| Crystal | Space group | Theory | Volume [Å³ per atom] |
|---|---|---|---|
| cesium dibromoiodide (CsIBr$_{2}$) | P6$_{3}$/mmc, #194 | HSE06+D3 | 38.6 |
| PbPt$_{4}$Rh$_{3}$O$_{8}$ | R$\bar{3}$m, #166 | r2SCAN | 12.8 |